First-principles data

Calculations on the (001) surface of MgScPt [Pnma] (16.5 Å slab) with r²SCAN yield a mean distance to the nearest neighbour of 2.676 Å, a distance between the film's outermost nuclei of 14.93 Å and a shortest distance between two atoms of 2.600 Å.
Calculations on the (100) surface of SrMoNiP2 [I-4m2] (7.8 Å slab) with GGA-PBEsol yield a mean distance to the nearest neighbour of 2.431 Å, a distance between the film's outermost nuclei of 5.826 Å and a shortest distance between two atoms of 2.203 Å.
With r²SCAN, we obtain for the (001) surface of Ca5Pd2 [C2/c] (11.3 Å slab) a mean distance to the nearest neighbour of 2.894 Å, a distance between the film's outermost nuclei of 10.08 Å and a shortest distance between two atoms of 2.736 Å.
With r²SCAN, we obtain for the (11-20) surface of RuO3 [P6322] (7.1 Å slab) a mean distance to the nearest neighbour of 1.785 Å, a distance between the film's outermost nuclei of 7.390 Å and a shortest distance between two atoms of 1.667 Å.
With HSE, we obtain for the (110) surface of Fr2KYBr6 [Fm-3m] (12.4 Å slab) a mean distance to the nearest neighbour of 3.041 Å, a distance between the film's outermost nuclei of 11.89 Å and a shortest distance between two atoms of 2.710 Å.
With r²SCAN, we obtain for the (100) surface of AlB2P2As [I-4m2] (5.2 Å slab) a mean distance to the nearest neighbour of 2.058 Å and a shortest distance between two atoms of 1.923 Å.
Calculations on a (10-10) film of Hf6Sn2Ge (≈13-Å-thick layer with the outermost Sn substituted by Zn, indices in the ordered crystal's lattice basis) with GGA-PBEsol yield a mean distance to the nearest neighbour of 2.769 Å, a height between the outermost atoms of 11.13 Å and a distance from a replaced site to the nearest atom of the rest of the film of 2.709 Å.
With r²SCAN, we obtain for the (001) surface of IrCo6Ni5 [Immm] (10.4 Å slab) a mean distance to the nearest neighbour of 2.439 Å, a distance between the film's outermost nuclei of 8.668 Å and a shortest distance between two atoms of 2.407 Å.
With HSE, we obtain for the (001) surface of SrZrO3 [C2/c] (5.5 Å slab) a mean distance to the nearest neighbour of 2.028 Å, a distance between the film's outermost nuclei of 5.209 Å and a shortest distance between two atoms of 1.861 Å.
Calculations on the (001) surface of SiO2 [P21/c] (4.1 Å slab) with r²SCAN yield a mean distance to the nearest neighbour of 1.626 Å, a distance between the film's outermost nuclei of 2.341 Å and a shortest distance between two atoms of 1.607 Å.
Calculations on the (100) surface of HfTiCu3 [P4/nmm] (7.9 Å slab) with r²SCAN yield a mean distance to the nearest neighbour of 2.555 Å, a distance between the film's outermost nuclei of 6.351 Å and a shortest distance between two atoms of 2.484 Å.
Calculations on the (11-20) surface of PtAgCu5Al [R3m] (4.2 Å film) with r²SCAN yield a mean distance to the nearest neighbour of 2.483 Å, a distance between the film's outermost nuclei of 2.487 Å and a shortest distance between two atoms of 2.424 Å.